{"formula": "Ta3Ge5As", "sg": "C2", "xc": "r2SCAN meta-GGA", "speed of sound (longitudinal, polycrystalline) [km/s]": 5.256, "polycrystalline shear wave velocity [km/s]": 3.167, "elastic-constant Debye temperature TD [K]": 412.7}
{"formula": "Ba2Ag2IBr5", "sg": "Cm", "xc": "DFT (PBEsol)", "speed of sound (longitudinal, polycrystalline) [km/s]": 2.617, "polycrystalline shear wave velocity [km/s]": 1.283, "elastic-constant Debye temperature TD [K]": 132.9}
{"formula": "CoNi3Ag2", "sg": "P2/m", "xc": "DFT (PBEsol)", "speed of sound (longitudinal, polycrystalline) [km/s]": 5.061, "polycrystalline shear wave velocity [km/s]": 2.468, "elastic-constant Debye temperature TD [K]": 355.4}
{"formula": "Ca6Se3Te2S", "sg": "C2/m", "xc": "DFT (PBEsol)", "speed of sound (longitudinal, polycrystalline) [km/s]": 4.777, "polycrystalline shear wave velocity [km/s]": 2.824, "elastic-constant Debye temperature TD [K]": 311.6}
{"formula": "AlIn4P4Sb", "sg": "P1", "xc": "PET-MAD-S 1.6 (machine-learned potential)", "speed of sound (longitudinal, polycrystalline) [km/s]": 4.709, "polycrystalline shear wave velocity [km/s]": 2.575, "elastic-constant Debye temperature TD [K]": 287.9}
{"formula": "Co7In", "sg": "Fm-3m", "xc": "PET-OMat-S (machine-learned potential)", "speed of sound (longitudinal, polycrystalline) [km/s]": 5.391, "polycrystalline shear wave velocity [km/s]": 2.817, "elastic-constant Debye temperature TD [K]": 409.4}
{"formula": "WNbSi", "sg": "Pmmn", "xc": "DFT (PBEsol)", "speed of sound (longitudinal, polycrystalline) [km/s]": 5.812, "polycrystalline shear wave velocity [km/s]": 3.046, "elastic-constant Debye temperature TD [K]": 406.7}
{"formula": "MgZnIn", "sg": "F-43m", "xc": "PET-OMat-S (machine-learned potential)", "speed of sound (longitudinal, polycrystalline) [km/s]": 3.788, "polycrystalline shear wave velocity [km/s]": 2.037, "elastic-constant Debye temperature TD [K]": 240.1}
{"formula": "In2Ga2As2PSb", "sg": "Cmm2", "xc": "PET-OMat-S (machine-learned potential)", "speed of sound (longitudinal, polycrystalline) [km/s]": 4.216, "polycrystalline shear wave velocity [km/s]": 2.396, "elastic-constant Debye temperature TD [K]": 263.0}
{"formula": "MgZn5Se6", "sg": "Cm", "xc": "DFT (PBEsol)", "speed of sound (longitudinal, polycrystalline) [km/s]": 4.357, "polycrystalline shear wave velocity [km/s]": 2.235, "elastic-constant Debye temperature TD [K]": 262.2}
{"formula": "Ti8Fe2ZnCd", "sg": "I4/mmm", "xc": "DFT (PBEsol)", "speed of sound (longitudinal, polycrystalline) [km/s]": 5.977, "polycrystalline shear wave velocity [km/s]": 3.194, "elastic-constant Debye temperature TD [K]": 428.7}
{"formula": "SrAg2GaZn", "sg": "Imm2", "xc": "DFT (PBEsol)", "speed of sound (longitudinal, polycrystalline) [km/s]": 3.305, "polycrystalline shear wave velocity [km/s]": 1.173, "elastic-constant Debye temperature TD [K]": 143.2}
{"formula": "La3Zn2Si", "sg": "Cmmm", "xc": "DFT (PBEsol)", "speed of sound (longitudinal, polycrystalline) [km/s]": 3.692, "polycrystalline shear wave velocity [km/s]": 1.887, "elastic-constant Debye temperature TD [K]": 215.8}
{"formula": "LiCu3", "sg": "Pmm2", "xc": "DFT (PBEsol)", "speed of sound (longitudinal, polycrystalline) [km/s]": 4.822, "polycrystalline shear wave velocity [km/s]": 2.409, "elastic-constant Debye temperature TD [K]": 356.5}
{"formula": "Nb2PtSi2", "sg": "Immm", "xc": "DFT (PBEsol)", "speed of sound (longitudinal, polycrystalline) [km/s]": 6.246, "polycrystalline shear wave velocity [km/s]": 3.468, "elastic-constant Debye temperature TD [K]": 465.3}
{"formula": "Cu2AgZn", "sg": "Pm", "xc": "DFT (PBEsol)", "speed of sound (longitudinal, polycrystalline) [km/s]": 4.532, "polycrystalline shear wave velocity [km/s]": 2.106, "elastic-constant Debye temperature TD [K]": 298.4}
{"formula": "W2MoRu", "sg": "Fm-3m", "xc": "PET-OMAD-S (machine-learned potential)", "speed of sound (longitudinal, polycrystalline) [km/s]": 5.059, "polycrystalline shear wave velocity [km/s]": 2.236, "elastic-constant Debye temperature TD [K]": 304.1}
{"formula": "ScLaZnIn", "sg": "F-43m", "xc": "MACE-MPA-0 (machine-learned potential)", "speed of sound (longitudinal, polycrystalline) [km/s]": 3.696, "polycrystalline shear wave velocity [km/s]": 1.850, "elastic-constant Debye temperature TD [K]": 211.1}
{"formula": "Al2WMo", "sg": "Fm-3m", "xc": "EAM (force field)", "remark": "doubtful: the cell is unstable against strain in DFT", "speed of sound (longitudinal, polycrystalline) [km/s]": 5.404, "polycrystalline shear wave velocity [km/s]": 2.553, "elastic-constant Debye temperature TD [K]": 337.4}
{"formula": "FeCoAl2", "sg": "Fm-3m", "case": "at 15 GPa", "xc": "PET-OMAD-S (machine-learned potential)", "speed of sound (longitudinal, polycrystalline) [km/s]": 8.166, "polycrystalline shear wave velocity [km/s]": 4.666, "elastic-constant Debye temperature TD [K]": 704.0}
{"formula": "TaNb2Mo2Rh", "sg": "I4mm", "xc": "DFT (PBEsol)", "speed of sound (longitudinal, polycrystalline) [km/s]": 5.457, "polycrystalline shear wave velocity [km/s]": 2.575, "elastic-constant Debye temperature TD [K]": 341.6}
{"formula": "Hf6NbCr2In3", "sg": "Cmmm", "xc": "DFT (PBEsol)", "speed of sound (longitudinal, polycrystalline) [km/s]": 4.158, "polycrystalline shear wave velocity [km/s]": 2.204, "elastic-constant Debye temperature TD [K]": 274.2}
{"formula": "Y3InAg2", "sg": "P-3m1", "xc": "DFT (PBEsol)", "speed of sound (longitudinal, polycrystalline) [km/s]": 3.899, "polycrystalline shear wave velocity [km/s]": 1.933, "elastic-constant Debye temperature TD [K]": 224.4}
{"formula": "AgCuZn4", "sg": "C2/m", "xc": "DFT (PBEsol)", "speed of sound (longitudinal, polycrystalline) [km/s]": 4.260, "polycrystalline shear wave velocity [km/s]": 1.917, "elastic-constant Debye temperature TD [K]": 268.5}